Simulation summary

r2SCAN predicts that Cs4VSe4 [I41/acd] has a crystal density of 4.36 g/cm³, a ΔE vs. competing phases of 18 meV atom⁻¹ and a cohesive energy of 3.24 eV atom⁻¹.
r2SCAN gives CrAlGe [Fdd2, no. 43] a crystal density of 5.70 g/cm³, a ΔE vs. competing phases of 108 meV atom⁻¹, a cohesive energy of 3.70 eV atom⁻¹ and a Fermi-level density of states of 0.39 per eV per atom.